{"compound": "CoAl (cobalt aluminide)", "space_group": "P63/mmc", "system": "(10-10) surface, 4.6 Å thick film", "method": "GGA-PBEsol", "remark": "doubtful: the cells may differ in a second way, such as a distortion that only some of them made, so their differences needn't come from the stated change", "work function Φ [eV]": 4.65}